{"compound": "ZrSc3Sb4(201) slab", "space_group": "Cmmm", "system": "ZrSc3Sb4-terminated, with ZrSc3Sb4 beneath", "method": "r²SCAN+rVV10", "surface energy σ [J/m^2]": 0.72}
{"compound": "ordered Mg0.25Hg0.25Cd0.5S(101) slab", "space_group": "I-42m", "system": "terminated by a half layer of Hg, with S beneath", "method": "r²SCAN+rVV10", "surface energy σ [J/m^2]": 0.73}
{"compound": "Ba2SrIn2O6", "space_group": "I4/mmm", "system": "(001) surface, ending in O over Ba", "method": "r²SCAN", "surface energy σ [J/m^2]": 0.66}
{"compound": "rubidium peroxide (Rb2O2)", "space_group": "Immm", "system": "(001) slab, Rb-terminated, with 2 O beneath", "method": "r²SCAN", "surface energy σ [J/m^2]": 0.32}